At the HSE06//r2SCAN+rVV10 level, the reaction N(surface) + 3 HCl(g) → 3 Cl(surface) + NH3(g) on β-Si3N4(10-10) (bare starting surface) after loss of 2.3 N/nm² and uptake of 3 Cl per N lost (1.32 nm² cell) (remark: not checked against measurements; a rebuilt layer, which a real surface needn't reach) shows a mean energy of reaction for building up this coverage from zero of -4.59 eV and a coverage-averaged reaction energy, 1.5 nm⁻² → this coverage of -2.95 eV.

At the ωB97M-V//ωB97X-D3(BJ) level, the gas-phase reaction SiCl3(CH2CH2CH3) + Si(NH2)3 → SiCl2(CH2CH2CH3) + SiCl(NH2)3 (second reactant: a molecular model of a K centre, which is a threefold Si with an unpaired electron; surface modeled: silicon nitride) (remark: not checked against measurements) shows an enthalpy of reaction at 298 K of -31.6 kJ mol⁻¹, a Gibbs free energy of reaction at 100 °C and 1 bar of -33.3 kJ mol⁻¹, a Gibbs free energy of reaction at 200 °C and 1 bar of -34.2 kJ mol⁻¹, a Gibbs free energy of reaction at 300 °C and 1 bar of -35.0 kJ mol⁻¹ and a Gibbs free energy of reaction at 400 °C and 1 bar of -36.0 kJ mol⁻¹.

At the PBEsol (partly with r2SCAN force constants) + T-matrix and Boltzmann transport level, antimony replacing aluminum (Sb_Al) in wurtzite aluminium nitride [P63mc] (charge -2, no free-carrier scattering, 1e20 defects/cm³) (remark: the same calculation in r2SCAN missed its lab check on dopants that give free carriers; from a small supercell, whose images affect the defect strongly) shows an average inverse relaxation time for phonon-defect scattering at 2 THz (mass term only) of 2.4 ns⁻¹, an average inverse relaxation time for phonon-defect scattering at 3 THz (mass term only) of 25 ns⁻¹, an average inverse relaxation time for phonon-defect scattering at 4 THz (mass term only) of 240 ns⁻¹, an average inverse relaxation time for phonon-defect scattering at 6 THz (mass term only) of 100 ns⁻¹, an average inverse relaxation time for phonon-defect scattering at 8 THz (mass term only) of 65 ns⁻¹ and an average inverse relaxation time for phonon-defect scattering at 12 THz (mass term only) of 65 ns⁻¹.

At the HSE06 on r2SCAN geometries level, an H atom (neighbours Zn at 1.78 Å (which has 4 O), Zn at 1.81 Å (3 O), Zn at 1.98 Å (4 O); nearest O at 2.46 and 2.54 Å) at interstitial H (charge 0; as H on metal; nearest metals Zn at 1.8 Å, Zn at 1.8 Å, Zn at 2.0 Å, Zn at 2.6 Å and Ga at 2.8 Å) in amorphous Ga-Zn oxide (Ga:Zn = 1:2) (remark: a learned potential made the glass; the structure isn't a minimum in HSE06; this form is never the stable one in HSE06) shows a N_s↑ − N_s↓ in the atom's PAW sphere of 0.185 electrons.

According to r2SCAN ΔSCF on r2SCAN+rVV10 geometries, a C atom (bonded to 3 H and C; one of 2 alike) of intact adsorbed iPrOH on bare NiSi(010), in the setting Pnma, whose b is the shortest axis (coverage 0.89 per nm²) (remark: not checked against measurements; the thin slab distorts; the surface is metastable, as it has a lower form) has an initial-state part of the C 1s shift (relative to C bonded to 3 H and C in gaseous iPrOH, after adding the adsorbate-free surface's work function) of 1.51 eV.

At the LDA on r2SCAN+rVV10 geometries level, a substrate-free ZrO2 film with a thickness of 6 cation layers, cut parallel to the (001) plane of the polar Pca21 crystal (polar axis c, at -3% biaxial strain, bare, faces named by its polarization as cut) (remark: not checked against measurements; the film left that phase as it relaxed, and what it became depends on the search) shows a surface excess energy per unit area, averaged over both sides and referenced to the equally strained crystal of 1.639 J/m2, an E − E_bulk(monoclinic P21/c, unstrained) of 502.9 meV per cation and a vacuum level step across the film (positive-polarization side minus negative-polarization side) of 0.00 eV.

According to optB88-vdW//r2SCAN+rVV10, the reaction [C8H17S]* + MoCl5 → Cl* + [C8H17S]MoCl4 at a full inhibitor layer of 1-octanethiol (bound by OctSH + OH* → C8H17S* + H2O; 4.5 per nm²), less one molecule per cell, on amorphous Al2O3 with 7.2 OH/nm² (1.11 nm² cell) (remark: not checked against measurements; one patch of a glass that a learned potential made; the slab has a lower form) has an overall reaction energy, separated reactants to separated products of 0.20 eV.

At the HSE06 + Boltzmann transport with a constant mean free path level, La2Ir3Ge5 [Ibam] (r2SCAN structure, axes c < a < b) (remark: the same calculation in r2SCAN missed its lab check) shows an ordinary low-field Hall coefficient R_H for B ∥ a at 295 K (negative for electrons) of 3.34 ×10⁻¹⁰ m³/C, a low-field ordinary Hall constant at 295 K for a field applied along the b direction (positive if hole-like) of -8.42 ×10⁻¹⁰ m³/C, a normal Hall coefficient at 295 K in a weak magnetic field parallel to c (negative for n-type conduction) of 10.8 ×10⁻¹⁰ m³/C and an ordinary R_H at 295 K (low-field limit, directional average, negative if electron-like) of 1.92 ×10⁻¹⁰ m³/C.

According to ωB97X-D3(BJ), gaseous Rh(SiH2Cl)(CO)2 has a dipole moment μ of 0.67 D.

At the r²SCAN level, an O atom (bonded to 1 In and 3 Zn; 3.15 Å from the defect) at an O vacancy (charge +2; the missing O was bonded to 3 In; nearest metals In at 2.1 Å, In at 2.2 Å, In at 2.2 Å, Zn at 3.0 Å and In at 3.2 Å) in amorphous-phase InGaZnO4 (remark: such values missed their lab check; a learned potential made the glass) shows a ¹⁷O quadrupole coupling C_Q (eQV_zz/h) of -1.26 MHz and a quadrupolar asymmetry of 0.50.

According to transition-state theory on rev-vdW-DF2//r2SCAN+rVV10, the reaction C4H9S* + H2O → BuSH + OH* at a full inhibitor layer of butanethiol (bound by BuSH + OH* → C4H9S* + H2O; 3.1 per nm²) on amorphous Ta2O5 with 4.7 OH/nm² (1.27 nm² cell, gas at 10 Pa) (remark: r2SCAN+rVV10 missed its lab check on layers' densities and losses; one patch of a glass that a learned potential made; the slab has a lower form) has a lg(r_net / s⁻¹) per site, competing pathways excluded, T = 150 °C of 3.9, a lg(r_net / s⁻¹) per site, competing pathways excluded, T = 250 °C of 3.3, a lg(r_net / s⁻¹) per site, competing pathways excluded, T = 350 °C of 2.9 and a lg(r_net / s⁻¹) per site, competing pathways excluded, T = 450 °C of 2.7.

According to scalar-relativistic r2SCAN, an isolated pair of neutral Cr and Zr atoms (lowest electronic state found, head-on collision, by centre-of-mass energy) (remark: not checked against measurements; r2SCAN's free Zr atom has a configuration that isn't the lowest in CCSD(T)) has a minimum interatomic separation R_min in a collision at 1 eV of 1.647 Å, a minimum interatomic separation R_min in a collision at 3 eV of 1.556 Å, a minimum interatomic separation R_min in a collision at 10 eV of 1.408 Å, a minimum interatomic separation R_min in a collision at 30 eV of 1.227 Å and a minimum interatomic separation R_min in a collision at 100 eV of 1.002 Å.